First-principles data

[HSE06 (partly with r2SCAN force constants) + T-matrix and Boltzmann transport] c-In2O3, arsenic atom occupying an oxygen lattice site, 1×10²⁰ cm⁻³ defects in the +3 charge state, As displaced on relaxation into an interstitial–vacancy-like pair, without phonon–carrier scattering (remark: the same calculation in r2SCAN missed its lab check on dopants that give free carriers; the defect's scattering is probably a little low): phonon heat conductivity at a temperature of 200 K = 9.88 W/(m K), phonon heat conductivity at a temperature of 400 K = 5.88 W/(m K), phonon heat conductivity at a temperature of 600 K = 4.48 W/(m K)